At the ωB97M-V//ωB97X-D3(BJ) level, the gas-phase reaction FeH(CO)4⁻ → Fe(CO)4 + H⁻ (remark: not checked against measurements; the double hybrid and the other functionals disagree; a ground state's spin is unsure) shows a dissociation energy at 0 K of 4.04 eV. According to PBE0-D3(BJ)//ωB97X-D3(BJ), the loss of H⁻ from CH2I2 on gas-phase electron attachment to leave neutral CHI2 (remark: not checked against measurements) has a thermochemical threshold energy at 0 K of 3.34 eV. At the ωB97M-V//ωB97X-D3(BJ) level, the gas-phase dissociation AlF2I⁻ → AlF2⁻ + I (remark: not checked against measurements) shows a dissociation energy at 0 K of 2.57 eV. At the DD-PBE0 level, a single F-for-O substitution in a low-density model of amorphous InGaZnO4 at 4.75 g/cm³ (O site with d(O–Zn) = 2.06 Å and d(O–In) = 2.07, 2.09 Å in the defect-free cell) (remark: a learned potential made the glass; not checked against measurements; one site in one model) shows a reaction energy of filling the O vacancy (negative if favourable) (from ½F2, charge 0 when empty and +1 when filled, Fermi level at the conduction band minimum) of -2.75 eV and a reaction energy of filling the O vacancy (negative if favourable) (from ½F2, charge +2 when empty and +1 when filled, Fermi level at the conduction band minimum) of -5.14 eV. At the harmonic transition-state theory on rev-vdW-DF2 level, the CHCCHCCH + O → CHCCHCC + OH reaction with all species adsorbed on Ru(0001) (remark: this method missed its lab check on barriers) shows a log10 of the forward rate constant in s⁻¹ (200 °C, per site at unit coverages) of -4.7, a log10 of the forward rate constant in s⁻¹ (300 °C, per site at unit coverages) of -1.5, a log10 of the forward rate constant in s⁻¹ (400 °C, per site at unit coverages) of 0.7 and a log10 of the backward rate constant in s⁻¹ (300 °C, per site at unit coverages) of 5.0. At the ωB97M-V//PBE0-D3(BJ) level, gaseous RuI4 shows a ground-state spin multiplicity of 1. According to ωB97X-D3(BJ), the complex formed between HF and Si(OCH3)(OSiH3)3 in the gas phase before they react to yield Si(OH)(OSiH3)3 and CH3F (singlet; second reactant: a molecular model of a methoxy group; surface modeled: silica) has a C-F distance (bond that the reaction forms) of 3.60 Å and a C-F Mayer bond order (bond that the reaction forms) of 0.00. At the B2GP-PLYP-D3(BJ)//ωB97X-D3(BJ) level, gaseous MoCl3(NEt2) (name: trichloro(diethylamido)molybdenum) (remark: the singlet is spin-contaminated, so the true gap is probably about twice this) shows an electronic energy of the singlet relative to the triplet of 0.30 eV. According to ωB97M-V//ωB97X-D3(BJ), the gas-phase dissociation WSCl4 → WCl4 + S (remark: not checked against measurements; unsure, as CCSD(T) disagrees) has a bond dissociation energy at 0 K of 3.72 eV. According to r2SCAN+rVV10//rev-vdW-DF2, the fragmentation of surface-bound Mo(NH2)F5 into surface-bound MoF5 and NH2 on the (001) face of beta-Mo2N terminated by molybdenum and nitrogen (remark: this method puts whole depositions too far uphill; may include the slab's own magnetism) has a reaction energy (each species adsorbed separately) of -1.84 eV. At the ωB97M-V//ωB97X-D3(BJ) level, the gas-phase dissociation AlH3(NEtMe2)⁺ → AlH3⁺ + NEtMe2 (remark: not checked against measurements) shows a dissociation energy at 0 K of 3.24 eV. At the r²SCAN level, an O atom (bonded to 4 Zn at 1.94 to 2.00 Å) (the lower in coupling of 2 such) in a-GaZnO (Ga:Zn = 1:2) (sample 2, generated by quenching, no defect introduced) (remark: such values missed their lab check; a learned potential made the glass) shows a quadrupole coupling C_Q of ¹⁷O of -2.23 MHz and a field-gradient asymmetry η of 0.20. According to HSE06 + Boltzmann transport with a constant relaxation time, Y4Co3Ga16 [P4/mmm] (r2SCAN structure) (remark: the same calculation in r2SCAN missed its lab check on Hall coefficients for a constant mean free path; so anisotropic that a polycrystal's value can lie far from the mean) has an ordinary weak-field Hall coefficient at 295 K (negative if electron-like) (field along a) of -14.3 ×10⁻¹⁰ m³/C, an ordinary weak-field Hall coefficient at 295 K (negative if electron-like) (field along c) of 1.19 ×10⁻¹⁰ m³/C and an ordinary weak-field Hall coefficient at 295 K (negative if electron-like) (averaged over directions) of -9.13 ×10⁻¹⁰ m³/C. According to RPBE//rev-vdW-DF2, the Ir(111)-mediated conversion of Ir(cyclo[C(CHCH3)CHCHCHCH])(1,3-CHD)* to Ir(1,3-CHD)* and cyclo[C(CHCH3)CHCHCHCH]* (chd: 1,3-cyclohexadiene) has an activation barrier from the adsorbed reactant of 0.25 eV. According to r2SCAN+rVV10, the reaction Hf(NMe2)4 → Hf(NMe2)3* + NMe2* (Hf(NMe2)4 = tetrakis(dimethylamido)hafnium) at a full inhibitor layer of pyrrole (bound by pyrrole → C4H4N* + ½ H2; 4.7 per nm²), less one molecule per cell, on bare W(110) slab (A = 1.48 nm² per cell) has a Bader charge of the reacting W atom at the transition state of 0.31 e, a Bader charge of the reacting Hf atom at the transition state of 2.36 e and a Bader charge of the reacting N atom at the transition state of -1.17 e. According to r2SCAN+rVV10//rev-vdW-DF2, the TiSi(210) surface reaction SiI3CH3* → SiI2CH3* + I* (Si-terminated slab, cell edges b < c < a) (remark: the same calculation in rev-vdW-DF2 missed its lab check; the saddle is mainly another motion than the bond's breaking) has an energy of the transition state relative to the gas-phase reactant of -1.86 eV. According to r2SCAN+rVV10, substitutional K_Pb at the 180° domain boundary on (100) in tetragonal PbTiO3 (a and b locked to those of SrTiO3, defect with q = -1 at (0, 0, 0) (non-polar parent cell, fractional), A_wall = 65 Å² per defect) has a shortest bond of K (at its best place at the wall) of 2.77 Å, a Bader charge of K (at its best place at the wall) of 0.83 e, a shortest bond of K (in its preferred domain) of 2.76 Å and a Bader charge of K (in its preferred domain) of 0.83 e. At the LC-ωPBE-D3(BJ)/SMD//B3LYP-D4 level, the aqueous reaction Si(NH2)3-NHSiH3 + F⁻ + NH4⁺ (Si–N cleavage, silicon nitride cluster model) (explicit solvation by 3 extra waters, 1 molar etchant in preassociated form, associative channel) (remark: this method missed its lab check; in ωB97M-V/SMD it lies below a neighboring minimum, so is no barrier from that side) shows a Gibbs energy of the third transition state relative to the separated reactants (Si-N breaks, 25 °C) of 31.1 kJ/mol. According to scalar-relativistic r2SCAN, the Te–Au pair (neutral atoms, isolated) (lowest-energy state found, μ > 0 for Au(δ+) polarity) has a dipole moment (1.5 Å apart) of 0.83 D, a dipole moment (1.6 Å apart) of 1.12 D, a dipole moment (1.8 Å apart) of 1.44 D, a dipole moment (2 Å apart) of 1.56 D, a dipole moment (2.2 Å apart) of 1.56 D and a dipole moment (2.4 Å apart) of 1.49 D. According to r²SCAN, an O atom (neighbours Ga at 1.88 Å (which has 3 O), Ga at 2.01 Å (4 O), Zn at 2.07 Å (5 O), In at 2.30 Å (5 O); 2.92 Å from the defect) at an O vacancy (charge +1; the missing O was bonded to 2 Ga and 1 Zn; nearest metals Ga at 1.7 Å, Ga at 1.8 Å, Zn at 2.0 Å, Ga at 2.7 Å and Zn at 3.4 Å) in non-crystalline In–Ga–Zn oxide with [In]:[Ga]:[Zn] = 1:3:2 (remark: not checked against measurements; a learned potential made the glass; this form is never the stable one in HSE06) has an isotropic ¹⁷O hyperfine coupling of -47.7 MHz, a principal ¹⁷O hyperfine value (smallest in size) of -36.1 MHz, a principal ¹⁷O hyperfine value (middle in size) of -36.2 MHz and a principal ¹⁷O hyperfine value (largest in size) of -70.9 MHz. At the r2SCAN-D4//ωB97X-D3(BJ) level, the gas-phase dissociative electron attachment e⁻ + HfCl2(OEt) → HfCl(OEt) + Cl⁻ (remark: not checked against measurements; the spin-orbit correction may lower a closed shell slightly too much) shows a thermochemical threshold energy at 0 K of 1.86 eV. According to a collision-limit estimate on ωB97M-V//PBE0-D3(BJ), the gas-phase reaction FeCpI(CO)2 → FeCpI(CO) + CO (remark: not checked against measurements; unsure, as CCSD(T) disagrees; a ground state's spin is unsure) has a log10 of an upper bound on the high-pressure rate constant in s⁻¹ (200 °C) of 8.9, a log10 of an upper bound on the high-pressure rate constant in s⁻¹ (300 °C) of 10.7 and a log10 of an upper bound on the high-pressure rate constant in s⁻¹ (400 °C) of 11.9. According to RPBE, the C40 VSi2(0001) / 7 atomic planes of Ta-terminated rock-salt TaN(111) / C40 VSi2(0001) junction (stack listed bottom to top, 3:7:3 surface unit cells, maximum strain 3.1%, twist between close-packed rows of successive crystals 18° then 18°) (remark: the same calculation in r2SCAN missed its lab check; an idealized interface) has a work of adhesion (between the TaN and the upper VSi2) of 4.16 J/m². At the DFT-LDA level, WSe2 (3 layers, stacked AbA BcB CaC) (bottom-up stacking notation, uppercase anions) (remark: not checked against measurements) shows a valence band maximum relative to the vacuum above of -5.177 eV and a conduction band minimum relative to the vacuum above of -4.082 eV.